At the HSE06 on r2SCAN geometries level, an In atom (bonded to 5 O and 1 H; to 5 O without the defect; 2.08 Å from the defect) at interstitial H (charge -1; as H on metal; nearest metals In at 1.8 Å, In at 2.1 Å, In at 2.4 Å, Zn at 3.0 Å and Zn at 3.1 Å) in a-InZnO (In:Zn = 2:1) (remark: such values missed their lab check, which had only other elements; a learned potential made the glass; usually not the lowest form at this charge) shows a C_Q (e²qQ/h) of ¹¹⁵In of 388 MHz.
According to PBE0-D3(BJ)//ωB97X-D3(BJ), the vapor-phase conversion of HfI4 to Hf(CH3C(O)O)I3 by protonolysis with CH3C(O)OH (byproduct HI) (remark: the same calculation in ωB97M-V missed its lab check on activation energies) has an activation enthalpy at 298 K relative to the separated reactants on the singlet surface of -1.5 kJ mol⁻¹.
At the RPBE//rev-vdW-DF2 level, the surface reaction O2(ad) → 2 O(ad) on Ru(0001) with coadsorbed PF3 (2.9 nm⁻²) (1.02 nm² of surface per periodic cell) (remark: any barrier to entering the layer is left out; the saddle is mainly another motion than the bond's breaking) shows a saddle-point energy with respect to the gaseous reactant of -1.19 eV.
At the r2SCAN on HSE06 geometries level, Ga on Al's site next to Si on Al's site in α-Al2O3 [R-3c] (charge 0, spin 1/2, about C3 symmetry, nucleus: Ga with 3 O at 1.96 Å, part of the defect and with the most spin) (remark: this charge is never the stable one) shows a ⁶⁹Ga quadrupolar coupling constant CQ of 34.4 MHz and a spin density integrated over the atom's Voronoi cell of 0.440 electrons.
At the RPBE//rev-vdW-DF2 level, the reaction COH* → CO* + H* on Al/Ru-terminated RuAl(110) (remark: not checked against measurements) shows a reaction energy E_rxn, non-interacting separate adsorbates of -1.18 eV.
According to PBE0-D3(BJ)//ωB97X-D3(BJ), the gas-phase reaction between SiF4 and GeH2 yielding the insertion product GeH2FSiF3 (remark: the same calculation in ωB97M-V missed its lab check on activation energies) has an activation enthalpy at 298 K relative to the separated reactants on the singlet surface of 28.8 kJ mol⁻¹.
At the DD-RSH-CAM level, a Bi substitutional on Al in cubic AlP shows a highest stable charge state of 2 e and a minimum stable charge state of 0.00 e.
At the rev-vdW-DF2 level, the reaction Al(CH3CH(CH2)CH3)2(Cp)* → Al(CH3CH(CH2)CH3)(Cp)* + CH3CH(CH2)CH3* on Al/Cu-terminated θ-CuAl2(101) (remark: this method missed its lab check) shows an Ea from the adsorbed reactant of 0.40 eV and a saddle-point energy with respect to the gaseous reactant of -1.04 eV.
At the DD-PBE0 on HSE06 geometries level, the Nb_Hf-Sc_Hf associate in monoclinic hafnium dioxide (charge -1, spin 1/2, about C1 symmetry, nucleus: Nb with 7 O at 1.96 to 2.28 Å, part of the defect and with the most spin) shows a spin density integrated over the atom's Voronoi cell of 0.771 electrons.
According to rev-vdW-DF2, the reaction Si3H8* → SiH3SiH2SiH2* + H* on Ru/Si-terminated CsCl-type RuSi(110) precovered with 7.2 Cl per nm² (0.97 nm² cell) (remark: this method missed its lab check on clean surfaces' barriers; the barrier may be too high, as the path starts above the reactants' lowest state; the saddle has no imaginary mode on a rigid slab; the surface itself rearranges; the layer rearranges into a higher form than its reference, and a lower one may exist; the clean surface was searched harder than the layer; the saddle is mainly another motion than the bond's breaking) has a ΔΔE_TS (covered − clean, each vs. gas phase) of 2.00 eV.
According to HSE06, S on Si's site near the interface of pseudomorphic Si0.75Ge0.25 on Si(001) (2.1 Å into the Si0.75Ge0.25 from interface 1, at a site bonded to 4 Si) (remark: one site in one model; this method missed its lab check) has a (+2/+1) charge transition level above the VBM of Si0.75Ge0.25 of 0.25 eV, an EC − Et (+2/+1, Si0.75Ge0.25) of 0.66 eV, a +2/+1 trap level above the silicon valence band edge of 0.51 eV, an EC − Et (+2/+1, Si) of 0.61 eV, a (+1/0) charge transition level above the VBM of Si0.75Ge0.25 of 0.69 eV and an EC − Et (+1/0, Si0.75Ge0.25) of 0.22 eV.
According to ωB97M-V/C-PCM//B3LYP-D4, the Ti–N hydrolysis step in wet etching of surface-oxidized titanium nitride by pure water (TiF3-NH2 cluster) (hydrolysis in pure water, 3 additional explicit water molecules) (remark: this method missed its lab check; includes the metal's uptake of water; the metal may hold too few waters) has a Gibbs free energy of association of the separated reactants into the reactant complex at 25 °C of -112.3 kJ mol⁻¹, a relative Gibbs free energy of the Ti–N cleavage TS at 25 °C (separated reactants = 0) of -63.5 kJ mol⁻¹ and a ΔG of the product complex vs. separated reactants (25 °C) of -108.3 kJ mol⁻¹.
At the ωB97M-V/SMD//B3LYP-D4 level, NH4⁺-assisted cleavage by F⁻ of the Si–N bond in a Si(CH3)2(NH2)-NHSiH3 cluster representing SiCN in water (1 M pre-complexed etchant, +3 explicit H2O, associative route) (remark: this method missed its lab check; in ωB97M-V/SMD it lies below a neighboring minimum, so is no barrier from that side) shows a G_rel(TS2) at 25 °C (Si–N bond rupture, isolated reactants = 0) of 32.6 kJ mol⁻¹.
According to r2SCAN, an In atom (neighbours O at 2.13, 2.17, 2.19, 2.29, 2.35 and 2.44 Å; nearest metal Zn at 3.07 Å; 3.6 Å from the defect) at an O vacancy holding one H (charge 0; as H on metal; the missing O was bonded to 1 In, 1 Ga and 2 Zn; nearest metals Zn at 1.8 Å, Ga at 1.9 Å, Zn at 2.1 Å, In at 2.6 Å and Zn at 3.3 Å) in amorphous 4:2:3 indium-gallium-zinc oxide (remark: not checked against measurements; a learned potential made the glass; it may ionize in a larger cell; this method's Ga and In couplings were 30 to 70% too small in two measured radicals; the isotropic part lacks core polarization; this form is never the stable one in HSE06) has an isotropic hyperfine constant A_iso of ¹¹⁵In of 222 MHz, a ¹¹⁵In HFCC (smallest-magnitude principal component) of 220 MHz, an A_mid(¹¹⁵In) (hyperfine principal value of intermediate magnitude) of 220 MHz and a principal hyperfine parameter Aii of ¹¹⁵In (largest in magnitude) of 227 MHz.
According to PBEsol on r2SCAN+rVV10 geometries, a parallel-plate capacitor of wurtzite-type Al0.67Sc0.33N(0001) with both W(110) plates grounded (monodomain layer 10 cation planes thick, lower-fraction cation ordered into zigzag chains, abrupt junctions, bcc W strained to be commensurate with the layer) (remark: the same calculation in r2SCAN+rVV10 missed its lab check; includes any change in the interface's bonding) has a switching-induced shift of the electron injection barrier (P away from minus toward the electrode) of -0.47 eV.
At the ωB97X-D3(BJ) level, the transition state of the gas-phase oxidative addition Mo(EtCp)2 + H2O → MoH(EtCp)2(OH) (triplet channel) shows a d(O–H) of the breaking bond of 1.63 Å, a Mayer bond order of the breaking O–H bond of 0.17, an interatomic distance R(Mo-O) of the incipient bond of 2.53 Å, a Mayer bond order of the developing molybdenum–oxygen bond of 0.44, an interatomic distance R(Mo-H) of the incipient bond of 1.69 Å and a Mayer bond order of the developing molybdenum–hydrogen bond of 0.70.
According to ωB97X-D3(BJ), the transition state of the gas-phase insertion MoH2(EtCp)2 + SiH2 → MoH(EtCp)2(SiH3) (step 2 of the 2-step path with 2S+1 = 1) has an unsigned imaginary frequency νi of 728 cm-1 and a Hirshfeld partial charge summed over the first reactant's atoms of 0.34 e.
At the PBEsol level, the band of the Ir-H stretch of IrH bonded to 9 Ir (one mode per cell) at the reacting site after the step Pt(MeCp)Me3 → C9H15Pt* + H* (Pt(MeCp)Me3 dissociates at a C-H bond of the ring's methyl) on Ir(111) with fcc-site O at one-quarter-monolayer coverage in a (2×2) arrangement (cell covering 1.0 square nanometres) (remark: the product may have lower forms) shows a mean length of the bonds involved in the stretch of 1.599 Å.
At the r2SCAN+rVV10 level, a surface Pt atom (bonded to 9 Pt, and to Ti of the adsorbate; 0.2 Å above the adsorbate-free surface's top heavy atom; one of 2 alike) beside the adsorbed product of the step TiCl3* → TiCl2* + Cl* (earlier: TiCl4 dissociates at its bond to Cl) on adsorbate-free Pt(111) (adsorbed at an areal density of 0.94/nm²) (remark: the program warned about the relaxation's electronic state; the product may have lower forms) shows a smallest bond length d(Pt–Pt) of 2.69 Å, an upper end of the Pt–Pt bond-length range of 2.92 Å and a Pt(surface)-Ti(adsorbate) bond distance of 2.39 Å.
According to ωB97M-V//ωB97X-D3(BJ), the gas-phase dissociation CoCp(CO)(py)⁺ → CoCp(CO)⁺ + pyridine (py: pyridine) (remark: not checked against measurements; a ground state's spin is unsure) has a fragmentation energy at 0 K of 2.33 eV.
According to r2SCAN, an O atom (bonded to 1 Ga and 2 Zn; 3.08 Å from the defect) at interstitial H (charge -1; as a hydroxyl; nearest metals Ga at 2.5 Å, Zn at 2.6 Å, Ga at 2.7 Å, Zn at 2.7 Å and Zn at 2.7 Å) in amorphous Ga-Zn oxide (Ga:Zn = 1:2) (remark: such values missed their lab check; a learned potential made the glass; metals trap two of the electrons, and in HSE06 such forms are almost never as stable as charge +1) has a nuclear quadrupole coupling constant C_Q of ¹⁷O of 2.61 MHz and an asymmetry ηQ of the quadrupole coupling tensor of 0.43.
At the HSE06 level, the Ta_Hf-Vac_O associate in hafnium zirconate [Pc] (polar orthorhombic phase, Hf and Zr in alternate (001) planes, charge 0, spin 1/2, on the O site with 2 Hf and 2 Zr at a mean 2.19 Å, about C1 symmetry, nucleus: Zr with 6 O at 2.07 to 2.21 Å, 3.32 Å from the atom with the most spin) (remark: hardly checked against measurements for such a metal; the isotropic part lacks core polarization) shows an axial hyperfine parameter b of ⁹¹Zr (defined by A∥ = a + 2b) of -1.44 MHz.
At the DD-RSH-CAM level, Cd_Al in Al2SbAs [P-4m2] (atomically ordered alloy) shows a closest cadmium–arsenic distance, charge state 0 of 2.61 Å, an off-center displacement of Cd (charge state 0) of 0.13 Å, a closest cadmium–arsenic distance, charge state -1 of 2.64 Å and an off-center displacement of Cd (charge state -1) of 0.05 Å.
According to B3LYP-D4/C-PCM, oxidation of the Si-Si bond of a cluster-model native oxide of silicon, SiH(OSiH3)2-SiH3, by H2O2 with added HF in water (3 additional explicit water molecules, 1 M preassociated etchant, single-step oxidation) (remark: this method missed its lab check) has a free energy difference at 25 °C between the two points that fix the ωB97M-V barrier (upper minus lower) of 99.3 kJ mol⁻¹.
At the HSE06 ΔSCF on r2SCAN geometries level, an O atom (neighbours In at 2.13 Å (which has 5 O), In at 2.29 Å (5 O), In at 2.32 Å (6 O), In at 2.33 Å (5 O); 2.4 Å from the defect) at an O vacancy (charge 0; the missing O was bonded to 3 In; nearest metals In at 1.9 Å, In at 1.9 Å, In at 2.5 Å, In at 3.0 Å and Ga at 3.4 Å) in amorphous In-Ga-Zn oxide (In:Ga:Zn = 3:2:1) (remark: not checked against measurements; a learned potential made the glass) shows an O 1s core-level shift (CLS) from the mean O binding energy in the pristine film of -0.09 eV.
At the PBEsol (partly with r2SCAN force constants) + T-matrix and Boltzmann transport level, Au_Ga in wurtzite gallium(III) nitride [P6_3mc] (direction-averaged, defect charge -2, carrier-phonon scattering not included) (remark: the same calculation in r2SCAN missed its lab check on dopants that give free carriers; the defect's scattering is probably a little low; from a small supercell, whose images affect the defect strongly; rough, as an atom is too loosely held to be harmonic) shows a concentration of defects at which the phonon thermal conductivity at 300 K falls by 10% of 1.9e+18 cm^-3 and a concentration of defects at which the phonon thermal conductivity at 300 K falls by 50% of 3.3e+19 cm^-3.
According to rev-vdW-DF2, a parallel bilayer of GaSe-type AlSe on ZrS2 midway between AbC AbbA and AbC BccB stacking (site letters run upward, cations lowercase and anions uppercase, layers constrained to equal in-plane lattice constants) (remark: not checked against measurements; sensitive to the choice of valence shells) has an energy relative to AbC AbbA stacking of 21.64 meV per unit cell and a vdW gap d_vdW (atomic plane to atomic plane) of 3.202 Å.
At the r2SCAN level, ordered Si-for-Ge substitution (1 per 32 Ge sites) in germanium [Fd-3m] (I-43m Ge31Si cell, zero net charge, [111] tensile loading, transverse and shear stresses relaxed) shows an energy relative to the unstrained structure at 15% tensile strain of 184.7 meV per atom, an energy relative to the unstrained structure at 17.5% tensile strain of 235.6 meV per atom and an energy relative to the unstrained structure at 20% tensile strain of 286.5 meV per atom.
According to transition-state theory on RPBE//r2SCAN+rVV10, the etch step Cl2(g) → Cl (on a further Si) + Cl (on a further Si), with the surface's Si-Si and Si-Si parted, and Si-H formed (the first reaction of Cl2 near the Si-Si back bond of (*Si)SiCl3; once the site has reacted with 2 HCl) on mono-H-terminated Si(111), one H per top-layer Si (simulation cell with a 1.15 nm² cross-section parallel to the surface) (remark: r2SCAN+rVV10 missed its lab check on barriers; another bond may react more easily) has a base-10 logarithm of the forward rate per unoccupied site in s⁻¹, from the gas at 1 Torr, 25 °C of -15.7, a base-10 logarithm of the forward rate per unoccupied site in s⁻¹, from the gas at 1 Torr, 250 °C of -7.5 and a base-10 logarithm of the forward rate per unoccupied site in s⁻¹, from the gas at 1 Torr, 600 °C of -3.0.
According to LAK on r2SCAN geometries, an In atom (bonded to 6 O; 3.74 Å from the defect) at an O vacancy (charge +2; the missing O was bonded to 2 In, 1 Ga and 1 Zn; nearest metals Zn at 2.3 Å, In at 2.5 Å, In at 2.7 Å, Ga at 2.9 Å and In at 3.1 Å) in amorphous In-Ga-Zn oxide (In:Ga:Zn = 3:1:1) (remark: such values missed their lab check, which had only other elements; a learned potential made the glass) has a C_Q (e²qQ/h) of ¹¹⁵In of 240 MHz.
According to PBEsol, 4-atom Pd cluster on the Rh(111) surface (lowest-energy 3D or upright configuration) has a d_min(Pd-Pd) in the cluster of 2.57 Å, a distance to the nearest surface Rh atom of 2.58 Å, an overall charge state of the cluster from Bader charge analysis of -0.10 e, a Hirshfeld-partitioned net spin moment on the supported cluster of 0.0 μB and an energy to detach the cluster from the support with its shape held frozen (positive if bound) of 7.42 eV.
According to one-shot HSE06 on r2SCAN+rVV10 orbitals and geometries, a free-standing TiO2(110) thin film (rutile, P42/mnm, 6 cation layers) ((2×1) slab cell, clean, 2 Gd-for-Ti substitution and 1 V_O per 38 Å² surface unit cell, dopants in the surface cation plane) (remark: the same calculation in r2SCAN+rVV10 missed its lab check; includes a lasting rearrangement of the host) has an E_seg relative to the slab center (negative favors segregation) of -0.363 eV per Gd.